Simulation summary

1. bare Pt(111), butanal adsorbed, 1.07 nm² cell: r2SCAN+rVV10 (remark: its electronic state is in doubt) minimum O(molecule)–Pt(surface) distance 2.03 Å, minimum C(molecule)–Pt(surface) distance 2.16 Å, max. Δd/d$_0$ of the molecule's C-O bonds on adsorption 11 %, Bader charge of the adsorbate -0.20 e